- TiNbMnRu intermetallic (Cmm2): HSE06 calculated band gap 0.00 eV
- CsRbThBaS4 (P2/m): B1WC calculated band gap 3.18 eV
- ordered Cd0.2Zn0.8O (I4/mmm), in the MgZn4O5 lattice: r²SCAN calculated band gap 0.69 eV
- calcium cadmium fluoride (CaCdF4) (P4/mmm): r2SCAN+D4 calculated band gap 5.00 eV
- InHf2C MAX phase (P63/mmc), P = 12 GPa: r²SCAN calculated band gap 0.00 eV; vs lab value: InHf2C (211 MAX phase, P63/mmc) at ambient pressure: band gap = 0 eV (a metal, no gap)
- zirconium titanium platinum silicide (ZrTi2Pt3Si3) (P3m1), -2% isotropic strain within the (0001) plane: HSE06 calculated band gap 1.68 eV
- barium strontium magnesium nitride (Ba2SrMg6N6) (P-31m): HSE06 calculated band gap 2.29 eV
- LaCu2Al (R-3m): PBEsol calculated band gap 0.00 eV
- CaSc2Pd3 intermetallic (P4/mmm), in the CaSc2Ni3 lattice: HSE06 calculated band gap 0.00 eV
- SnHf2Te3H6 (Cm): HSE06 calculated band gap 0.00 eV
- silver rhodium copper silicide (AgRhCuSi) (F-43m): HSE06 calculated band gap 0.00 eV
- ordered AlSeCl0.5Br0.5 (Cm), in the Al2Te2ClBr lattice: rVV10 calculated band gap 2.45 eV
- KAg2SbSe4 (I-42m): r2SCAN-L (remark: doubtful: the gap is so narrow that the bands may be crossed or inverted) calculated band gap 0.09 eV
- strontium lanthanum tantalum oxide (Sr2LaTaO6) (R-3): r2SCAN+rVV10 calculated band gap 4.18 eV
- Cu2SnTe3 (Imm2), +2% biaxial strain in the (010) plane: HSE12s (remark: doubtful) calculated band gap 0.30 eV
- Mo3Al intermetallic (Cmcm), in the Ta3Al lattice: MS2 calculated band gap 0.00 eV; vs lab value: unstrained Mo3Al (A15, Pm-3n): band gap = 0 eV (a metal, no gap)